Computed values

## (0001)-oriented β-Si<sub>3</sub>N<sub>4</sub> with 6.0 NH<sub>2</sub> and 6.0 NH surface species per nm², band of the bend of NH bonded to Ru and Si (mixed with the bend of CH bonded to two C and Ru; the higher in wavenumber of 2 such; one mode per cell) at the reacting site after the step N-H* + RuCp2 → N-Ru(C5H5)* + CpH, lateral cell size 1.5 nm²
rev-vdW-DF2 results
remark: not checked against measurements; the product may have lower forms
surface-normal component of the infrared intensity per cell: 36 km/mol

## (101) surface of α-cristobalite SiO<sub>2</sub> with 4.9 Q³ silanols/nm², band of the Si-O stretch of OH bonded to Si (mixed with the bend of OH bonded to Si; motion of the slab's own bonds; 5 modes per cell) at the reacting site before the step O-H* + Ru(EtCp)(dmpd) → O-Ru(EtCp)* + Hdmpd (dmpd = 2,4-dimethylpentadienyl), lateral cell size 1.6 nm²
r2SCAN+rVV10 results
remark: not checked against measurements
surface-normal component of the infrared intensity per cell: 370 km/mol